Calculations on Zr3CCl4 (P3m1) with r2SCAN meta-GGA yield an in-plane ⟨ω_p⟩ (r2SCAN) of 2.73 eV.
With r2SCAN meta-GGA, we obtain for Ti2NCl2 (R-3m) an in-plane ⟨ω_p⟩ (r2SCAN) of 4.35 eV.
Calculations on Y2PBr2 (P-3m1) with r2SCAN meta-GGA yield an in-plane ⟨ω_p⟩ (r2SCAN) of 4.15 eV.